Compound	Space group	Theory	Calculated energy band gap [eV]
Y₂ZnGeO₆	P2₁/c, no. 14	r2SCAN	2.9
HfTe₂	R3̄m, no. 166	rev-vdW-DF2	0.0